Calculated properties

A neutral Se vacancy (2-fold site) in Al2Se3 in I41md (30-atom cell, Al-rich) was studied in PET-OMat-S (machine-learned potential), where its formation energy E_f equals 1.70 eV. Within PET-OMAD-S (machine-learned potential), Ir2Sn3 in C2/c is found to have a G_VRH of 46.53 GPa, a VRH Young's modulus of 123.4 GPa, a Voigt-Reuss-Hill Poisson ratio ν_VRH of 0.326, an isotropic aggregate VP of 3.946 km/s, a polycrystalline transverse sound velocity of 2.007 km/s and an elastic-constant Debye temperature TD of 241.6 K. Ni substituting for Pd in L12 Pd3Sn in Pm-3m (1 in 24) was studied in r²SCAN, where its energy of substitution equals 0.74 eV. Within PBEsol+DMFT, the (10-10) facet of Ca6NiSb2 in P-62m (7.1 Å slab) is found to have a largest long-lived d-shell local moment in the paramagnetic state of 0.033 Bohr magnetons, an instantaneous d-shell moment (maximum over sites) of 0.868 Bohr magnetons and a quasiparticle mass renormalization of 1.025. Within HSE, a Pb atom occupying a Ti lattice site in β-Ti3Au (site fraction 1/24) is found to have an average DOS within approximately ±0.4 eV of the Fermi level of 0.657 states/eV per atom. Within r²SCAN, a Pt atom occupying an Ag lattice site (14-fold site) in Sc4ZrAg3 in P4/mmm (site fraction 1/12) is found to have an average DOS within approximately ±0.4 eV of the Fermi level of 0.965 states/eV per atom. Within rev-vdW-DF2, a sheet of HfSeH2 in R-3m (3 layers) is found to have an E_vac − E_VBM of 5.65 eV. The (101) surface of Sc5Au4In in P4/mmm (6.6 Å film) was studied in r2SCAN+SOC, where its average DOS within approximately ±0.2 eV of the Fermi level equals 0.702 states/eV per atom. A neutral Ge self-interstitial in BaMg4Ge3 in P4/mmm (periodic cell with 32 atoms) was studied in HSE, where its average DOS within approximately ±0.4 eV of the Fermi level equals 0.155 states/eV per atom. ZrRh5Al4 in P4/mmm was studied in SevenNet-0 (machine-learned potential), where its bulk modulus B equals 197 GPa. The (110) facet of Mn3Co in P4/mmm (7.9 Å slab) was studied in MEAM (force field), where its γ_surf equals 1.47 J m-2. Within r²SCAN, a neutral interstitial B atom in ScPtZn in Cmcm (periodic cell with 36 atoms) is found to have a maximum change in position of a host atom of 0.232 Å. Hf2InB2 in Cmmm was studied in GGA-PBEsol (remark: without LO-TO splitting), where its highest phonon wavenumber at q = 0 (without LO–TO splitting) equals 952 cm⁻¹. Within GGA-PBEsol, Li substituting for Ni in V6PtNi in Pm-3 (1 in 4) is found to have an average DOS within approximately ±0.4 eV of the Fermi level of 1.210 states/eV per atom. Ti5RhSb2 in I4/mcm was studied in HSE (remark: doubtful: it includes the strain energy of another functional's geometry), where its heat of formation equals -0.60 eV/atom. Within HISS, V2Pd3 in I4/mmm is found to have a calculated bandgap energy of 0.00 eV. The (010) facet of BeZn2S3 in Imm2 (16.5 Å slab) was studied in HSE, where its γ_surf equals 0.51 J m-2. The (11-20) facet of PdNiF6 in R-3 (12.3 Å slab) was studied in r²SCAN, where its maximum spin magnetic moment on a single atom equals 1.705 Bohr magnetons. Within GGA-PBEsol, a thin (100)-oriented layer of EuTiO3Cl (thickness ≈ 9 Å) is found to have a magnetization M of 1.00 μB/atom. Within GGA-PBEsol, the (110) surface of Hg2STe in I-42d (8.8 Å film) is found to have an E_vac − E_VBM of 5.20 eV. A Nb atom occupying an Al lattice site (site 2 of 2) in CaAl2O4 in P2_1/m (site fraction 1/8) was studied in PBEsol+SOC (remark: doubtful: differences from other cells or methods may come from unequal k-meshes, smearings or other settings), where its maximum spin magnetic moment on a single atom equals 1.248 Bohr magnetons. Within r²SCAN, the (110) facet of TiMn2Sb in Fm-3m (8.5 Å slab) (remark: doubtful) is found to have a γ_surf of 1.11 J m-2. Sc5Pt4Zn in P4/mmm was studied in r²SCAN, where its length of lattice vector a equals 3.359 Å, its cell parameter along the c axis equals 15.79 Å, its ρ equals 9.981 g cm⁻³, its avg. NN distance rNN equals 2.844 Å and its separation of the closest pair of atoms equals 2.835 Å. Ba3CaMg4P4H4 in I4mm was studied in GGA-PBEsol, where its calculated bandgap energy equals 1.24 eV. Within r²SCAN, a neutral P-on-As antisite defect (next to 4 In) in In7GaP4As4 in Pmm2 (periodic cell with 32 atoms) is found to have an average displacement of first-nearest-neighbor atoms away from the defect site of -0.060 Å and a maximum change in position of a host atom of 0.061 Å. Pb6SeS2Br6 in C2/m was studied in rev-vdW-DF2 (remark: doubtful: it relaxed to a cell whose proportions differ from the given one's by over 8%), where its ΔE_mix vs. R-3m Pb2SeBr2 and R-3m Pb2SBr2 equals 1.534 meV/atom. Within GGA-PBEsol, the (11-20) surface of Cd4S3Te in R3m (8.5 Å film) is found to have a CBM depth below vacuum of 4.23 eV. Within GGA-PBEsol, LaPtNi3Pd in Imma is found to have an average DOS within approximately ±0.4 eV of the Fermi level of 1.041 states/eV per atom, a G_VRH of 68.01 GPa, a VRH Young's modulus of 179.5 GPa, a maximum zone-centre phonon frequency ω_max of the modelled cell of 308.6 cm⁻¹, a Voigt-Reuss-Hill Poisson ratio ν_VRH of 0.320 and an isotropic aggregate VP of 4.819 km/s. Au4In4TeSe7 in Pm was studied in MACE-MPA-0+D3(BJ) (machine-learned potential), where its volume equals 28.8 Å³ per atom. AgCuIn2Te2S2 in Fmm2 was studied in GGA-PBEsol, where its heat of formation equals -0.30 eV/atom. Within EAM (force field), Fe5Pt3Pd2 in P4/mmm is found to have a bulk modulus B of 194 GPa. Within HSE, NbMo2 in Fd-3m is found to have an average DOS within approximately ±0.4 eV of the Fermi level of 0.801 states/eV per atom.